First-principles data

* KZnP (space group P6_3/mmc), temperature: 300: PBEsol lattice thermal conductivity in its best direction at 300 K by the Boltzmann equation in PBEsol 7.00 W/(m K), lattice thermal conductivity in its worst direction at 300 K by the Boltzmann equation in PBEsol 2.23 W/(m K), ratio of the best direction's lattice thermal conductivity to the worst's at 300 K by the Boltzmann equation in PBEsol 3.13, mean lattice thermal conductivity with one isotope of each element at 300 K by the Boltzmann equation in PBEsol 5.62 W/(m K), mean width of the phonons, as a share of their frequency, at 300 K by the Boltzmann equation in PBEsol 1.1 %, free path beyond which half of the heat is carried at 300 K by the Boltzmann equation in PBEsol 18.3 nm